DFT results

r2SCAN predicts that Cu₃La₃Sb₄ (I-43d) (+0.75% biaxial strain parallel to (110)) has a strong optical absorption onset E_onset at 10 μm⁻¹ of 1.282 eV, a reflectance R at λ = 589 nm of 50.24 %, a real refractive index (589 nm) of 4.364, an extinction coefficient at 589 nm of 2.512, a real refractive index (193 nm) of 1.221 and an extinction coefficient at 193 nm of 2.106.